Calculated properties

crystal, case, functional, remark, result
N2_ads on molybdenum (321), -, rev-vdW-DF2, -, zero-point energy change on adsorption 0.04 eV; net Bader charge on the adsorbate -1.59 e; work function change on adsorption (one adsorbate per 1.11 nm²) 0.08 eV; highest harmonic wavenumber of the adsorbate 824 cm-1
Ru(chd)(CO)3 adsorbed on Ru(10-11), "chd: 1,3-cyclohexadiene", rev-vdW-DF2, "some starts fell apart, so it may be short-lived", zero-point energy change on adsorption -0.15 eV; net Bader charge on the adsorbate -1.35 e; work function change on adsorption (one adsorbate per 1.59 nm²) -0.40 eV; highest harmonic wavenumber of the adsorbate 3078 cm-1
CH2C(OH)CHCO adsorbed on Rh(111), -, rev-vdW-DF2, -, zero-point energy change on adsorption 0.03 eV; net Bader charge on the adsorbate -0.46 e; work function change on adsorption (one adsorbate per 1.01 nm²) -0.59 eV; highest harmonic wavenumber of the adsorbate 3500 cm-1
HI adsorbed on Si-terminated tetragonal MoSi2(112), -, rev-vdW-DF2, "some starts fell apart, so it may be short-lived", zero-point energy change on adsorption 0.03 eV; net Bader charge on the adsorbate -0.03 e; work function change on adsorption (one adsorbate per 1.24 nm²) -0.13 eV; highest harmonic wavenumber of the adsorbate 2094 cm-1
CH3Cl on Co/Si-terminated CoSi2(110), -, rev-vdW-DF2, -, zero-point energy change on adsorption 0.03 eV; net Bader charge on the adsorbate 0.03 e; work function change on adsorption (one adsorbate per 1.21 nm²) -0.60 eV; highest harmonic wavenumber of the adsorbate 3088 cm-1
HBr/ε-TaN(10-11) (N-terminated surface), -, rev-vdW-DF2, -, zero-point energy change on adsorption 0.02 eV; net Bader charge on the adsorbate -0.14 e; work function change on adsorption (one adsorbate per 1.12 nm²) -0.34 eV; highest harmonic wavenumber of the adsorbate 1755 cm-1
AlBr3 on Al/Sc-terminated Al3Sc(111), -, rev-vdW-DF2, -, zero-point energy change on adsorption 0 eV; net Bader charge on the adsorbate -1.01 e; work function change on adsorption (one adsorbate per 1.16 nm²) 0.55 eV; highest harmonic wavenumber of the adsorbate 388 cm-1
chd adsorbed on Si-terminated C49-TiSi2(021) (axes a < c < b), "chd: 1,3-cyclohexadiene", rev-vdW-DF2, -, zero-point energy change on adsorption 0.02 eV; net Bader charge on the adsorbate -1.15 e; work function change on adsorption (one adsorbate per 1.36 nm²) -0.63 eV; highest harmonic wavenumber of the adsorbate 2962 cm-1
CH3CHO_ads on iridium (211), -, rev-vdW-DF2, -, zero-point energy change on adsorption 0.03 eV; net Bader charge on the adsorbate -0.36 e; work function change on adsorption (one adsorbate per 1.09 nm²) -0.27 eV; highest harmonic wavenumber of the adsorbate 3023 cm-1
CH2CO adsorbed on Ni(111), -, rev-vdW-DF2, -, zero-point energy change on adsorption 0.04 eV; net Bader charge on the adsorbate -0.56 e; work function change on adsorption (one adsorbate per 0.85 nm²) -0.18 eV; highest harmonic wavenumber of the adsorbate 3007 cm-1
AlH2F on Al-terminated Al3Ti(110), -, rev-vdW-DF2, -, zero-point energy change on adsorption 0.04 eV; net Bader charge on the adsorbate -1.05 e; work function change on adsorption (one adsorbate per 1.4 nm²) 0.29 eV; highest harmonic wavenumber of the adsorbate 1831 cm-1
cyclo-CH2CH2CH2CH2CH2CH2CH2CH2_ads at the Cu(111) surface, -, rev-vdW-DF2, -, zero-point energy change on adsorption -0.04 eV; net Bader charge on the adsorbate -0.04 e; work function change on adsorption (one adsorbate per 0.9 nm²) -0.53 eV; highest harmonic wavenumber of the adsorbate 2973 cm-1
AlH(N(CH3)2)2 adsorbed on the (110) surface of CoAl terminated by both Al and Co, -, rev-vdW-DF2, "some starts fell apart, so it may be short-lived", zero-point energy change on adsorption 0.05 eV; net Bader charge on the adsorbate -0.02 e; work function change on adsorption (one adsorbate per 0.91 nm²) -1.22 eV; highest harmonic wavenumber of the adsorbate 2994 cm-1
Al(C2H5)F2 adsorbed on Al-terminated Al3Ta(110), -, rev-vdW-DF2, -, zero-point energy change on adsorption 0 eV; net Bader charge on the adsorbate -0.85 e; work function change on adsorption (one adsorbate per 1.4 nm²) 0.15 eV; highest harmonic wavenumber of the adsorbate 2962 cm-1